Computed values

ScTaO4 (space group P2/m), sheet, 1 layer by HSE06+D3(BJ) → calculated Eg 5.17 eV
Al4Ni (space group I4/mmm), neutral vacant nickel site, 45-atom cell, Al-rich by PET-OMAD-S (machine-learned potential) → E_form 0.02 eV
HgCdTe2 (space group I-42d), (110) surface plane, 13.8 Å film by DFT (PBEsol) → electron affinity 4.33 eV
ZrTi2Te6 (space group P-31m), sheet, 1 layer by r2SCAN+rVV10 → density of states within about 0.2 eV of the Fermi energy 0.422 states/eV per atom